Computed values

## MgBeCl4 (Cmcm)
r2SCAN+rVV10 results
magnetic moment: 0.0 Bohr magnetons per atom

## BO3Tl (R-3c)
r²SCAN results
magnetic moment: 0.0 Bohr magnetons per atom

## Mn15TcN16 (Im-3m)
r²SCAN results
magnetic moment: 0.1 Bohr magnetons per atom

## LaNi2 (P63/mmc)
r²SCAN results
magnetic moment: 0.0 Bohr magnetons per atom